Calculated properties

crystal	space group	case	method	remark	binding energy E_b between the vacancy and the I interstitial (zero-point vibrations omitted, positive if binding is favourable) [eV]	ZPE-corrected binding energy of interstitial iodine to the vacancy (positive for attraction) [eV]
tantalum carbide (TaC)	Fm-3m, no. 225	iodine trapped by the carbon vacancy, 6 Ta and 12 C around the iodine atom	DFT-r2SCAN	not checked against measurements; the small cell strains the interstitial, raising its energy; the small cell strains the trapped impurity, raising its energy	5.33	5.33